{"compound": "a-InGaZnO4 cooled at a rate of 270 × 10¹² K/s", "system": "In atom (bonded to 5 O; 3.36 Å from the defect) at an O vacancy holding one H (charge -1; as H on metal; the missing O was bonded to 2 In and 2 Zn; nearest metals Zn at 1.8 Å, In at 2.1 Å, Zn at 2.1 Å, In at 2.4 Å and Ga at 3.3 Å)", "method": "r2SCAN", "remark": "such values missed their lab check, which had only other elements; a learned potential made the glass; it may ionize in a larger cell; metals trap two of the electrons, and in HSE06 such forms are almost never as stable as charge +1", "nuclear quadrupole interaction constant C_Q(¹¹⁵In) [MHz]": 265, "quadrupole asymmetry parameter η": 0.87}